formula; symmetry; system; functional; result
GaAlN2; P3m1; -0.5% biaxial strain in the (0001) plane; DFT (r2SCAN); hole mass (harmonic mean over directions) 0.648 m_e
CaPbTe2; P4/mmm, No. 123; (001) biaxial strain, ε = +2.4%; optB88-vdW; "hole mass (harmonic mean over directions) 0.184 m_e; energy relative to the unstrained cell 11.70 meV/atom; mean in-plane stress, positive in tension 2.123 GPa"